DFT results

r2SCAN+rVV10 shifted to the HSE06 gap run on EuAl2Te4 in P4/nbm finished: refractive index at 589 nm (E ⊥ c) = 2.59, refractive index along the c axis at 589 nm = 2.77
r2SCAN shifted to the HSE06 gap run on Y2SnF8 in C2/m finished: refractive index (589 nm, 27° from c) = 1.69, n(589 nm) at 15° from the a axis = 1.71, refractive index along the b axis at 589 nm = 1.72
r2SCAN shifted to the HSE06 gap run on K3NaNp2O9 in P-3m1 finished: refractive index at 589 nm (E ⊥ c) = 2.14, refractive index along the c axis at 589 nm = 2.16
r2SCAN+rVV10 shifted to the HSE06 gap run on KBiZn2Cl8 in R-3 finished: refractive index at 589 nm (E ⊥ c) = 1.92, refractive index along the c axis at 589 nm = 1.94
r2SCAN+rVV10 shifted to the HSE06 gap run on C30H32N2O8 in P-1 finished: n(589 nm) at 8° from the a axis = 1.59, n (λ = 589 nm, E at 9° to b) = 1.90, refractive index (589 nm, 34° from c) = 2.17
r2SCAN+rVV10 shifted to the HSE06 gap run on InVTe3 in P21/m finished: principal refractive index at 589 nm (axis nearly normal to the ab plane) = 3.54, refractive index along the b axis at 589 nm = 3.65, n(589 nm) at 9° from the a axis = 4.15
r2SCAN shifted to the HSE06 gap run on KNaAmNbO5 in P4/nmm finished: refractive index at 589 nm (E ⊥ c) = 1.89, refractive index along the c axis at 589 nm = 1.86
r2SCAN+rVV10 shifted to the HSE06 gap run on C2H6N4O4PRb in Fdd2 finished: real part of the refractive index for E ∥ a at 589 nm = 1.65, refractive index along the b axis at 589 nm = 1.69, refractive index along the c axis at 589 nm = 1.58
r2SCAN+rVV10 shifted to the HSE06 gap run on RbCaPuBr6 in P-31c finished: refractive index at 589 nm (E ⊥ c) = 1.69, refractive index along the c axis at 589 nm = 1.67
r2SCAN shifted to the HSE06 gap run on Sn5F12 in P21/c finished: refractive index along the b axis at 589 nm = 1.76, refractive index (589 nm, 21° from c) = 1.76, n(589 nm) at 16° from the a axis = 1.79
r2SCAN+rVV10 shifted to the HSE06 gap run on barium trisulfide in Aea2 finished: real part of the refractive index for E ∥ a at 589 nm = 2.26, refractive index along the b axis at 589 nm = 2.41, refractive index along the c axis at 589 nm = 2.26
r2SCAN shifted to the HSE06 gap run on Rb2HgNp3O12 in C2/m finished: n(589 nm) at 12° from the a axis = 2.05, refractive index along the b axis at 589 nm = 2.16, refractive index (589 nm, 42° from c) = 2.19